Simulation summary

When GeC5 [P3m1] (+2.4% biaxial strain in the (0001) plane) is calculated with GFN1-xTB (tight binding), the calculated smallest direct gap is 2.031 eV. When Zr3Sr2BaO9 [P-3m1] is calculated with GGA-PBEsol (remark: without LO-TO splitting), the highest zone-center phonon is 814 cm-1. When Hf2Zr2C3N [R3m] is calculated with LAK, the density of states within about 0.2 eV of the Fermi level is 0.144 states/eV per atom. We ran MACE-MPA-0 (machine-learned potential) on Cd2Th [P6/mmm] and found that its lowest optical phonon at the zone centre (negative if imaginary) is 63.21 cm⁻¹.